First-principles data

Formula & Space group & Functional & Shear modulus [GPa] & E [GPa] \\
\hline
RhBi & Cmcm & GGA-PBEsol & 31 & 86 \\
TiSiN$_2$ & Pmma & r2SCAN meta-GGA & 145 & 354 \\
Pt$_4$Zn$_{11}$Al & I4/mmm & GGA-PBEsol & 48 & 129 \\
Sc2Zr5GeSe14 & P-1 & r2SCAN meta-GGA & 22 & 53 \\
BaIrO3 & P63cm & r2SCAN meta-GGA & 29 & 77 \\
LaZn3N3 & P63/mmc & r2SCAN meta-GGA & 73 & 187 \\
MoRe$_7$Al$_4$ & Cm & r2SCAN meta-GGA & 146 & 370 \\
Y$_2$Ru$_3$Ga & R$\bar{3}$m & r2SCAN meta-GGA & 46 & 125 \\
CuAl$_3$O$_6$ & Cm & r²SCAN+U & 99 & 253 \\
NbFeAl & Imma & r2SCAN meta-GGA & 108 & 265 \\
IrPd$_{12}$Pt$_3$Sb$_{16}$ & P$\bar{3}$m1 & r2SCAN meta-GGA & 29 & 82 \\
Ba$_{15}$GdMgSc$_{15}$O$_{40}$ & P1 & r2SCAN meta-GGA & 53 & 137 \\
Gd$_4$NiHf$_2$O$_{12}$ & P1 & r2SCAN meta-GGA & 58 & 155 \\
RbKPdTeO$_5$ & P2$_1$/m & r2SCAN meta-GGA & 27 & 73 \\
ordered K$_{0.5}$Na$_{0.5}$AlTeS & P42$_1$2 & r²SCAN+rVV10 & 14 & 35 \\
plutonyl sulfate & P$\bar{1}$ & r²SCAN+rVV10 & 23 & 57 \\
Ti$_4$As$_3$ & I$\bar{4}$3d & r2SCAN meta-GGA & 77 & 196 \\
FeNiPt & Cmcm & r2SCAN meta-GGA & 81 & 216 \\
thorium monotelluride & I4$_1$md & r²SCAN+rVV10 & 34 & 90 \\
Th10Pt8Sn5 & I4/mcm & r2SCAN meta-GGA & 37 & 99 \\
Lu$_8$Zr$_7$N$_6$ & R$\bar{3}$m & r2SCAN meta-GGA & 65 & 163 \\
HfTe & P$\bar{6}$m2 & r2SCAN meta-GGA & 61 & 153 \\
Mg5Ta4O15 & P1 & r2SCAN meta-GGA & 100 & 251 \\
Nb$_8$O$_9$N$_7$ & P1 & r2SCAN meta-GGA & 116 & 302 \\
BeZr$_4$Ta$_2$Br$_{12}$ & P$\bar{1}$ & r²SCAN+rVV10 & 22 & 52 \\
KNa3Ga4Te8 & P422 & r²SCAN+rVV10 & 14 & 35 \\
Y$_7$AlW$_8$O$_{32}$ & Fmm2 & r²SCAN+U & 73 & 189 \\
Ta$_2$Co$_3$Ge & P6$_3$/mmc & r2SCAN meta-GGA & 109 & 281 \\
Zr$_3$TeO$_8$ & P$\bar{1}$ & r2SCAN meta-GGA & 76 & 192 \\
Ti$_2$CS$_2$ & P$\bar{3}$m1 & r2SCAN meta-GGA & 27 & 68 \\
HgSn$_{12}$Se$_{24}$ & R$\bar{3}$ & r²SCAN+rVV10 & 14 & 37 \\
cupric nitrate & Cmc2$_1$ & r²SCAN+U+rVV10 & 10 & 26 \\